DFT results

hydroxylated β-Ga2O3(010) with 5.8 terminal and 5.8 bridging OH/nm², reaction O-H* + Ga(tBu)3 → O-Ga(tBu)2* + isobutane (first ligand exchange), 1.37 nm² supercell | r2SCAN+rVV10 | r(Ga-O), bond formed, in the product geometry: 1.88 Å